Within PBEsol on HSE06 geometries, the complex formed by a Sc dopant on a Ga site and a N monovacancy (Sc_{Ga}–V_{N}) in gallium nitride (charge -1, spin 1, about Cs symmetry, nucleus: Ga with 4 N at 1.94 to 1.95 Å, 5.08 Å from the atom with the most spin) (remark: the ground state is unsure; the isotropic part lacks core polarization) is found to have an A_iso(⁶⁹Ga) of 45.5 MHz and an axial hyperfine coupling constant b of ⁶⁹Ga (with A∥ = a + 2b) of 2.46 MHz.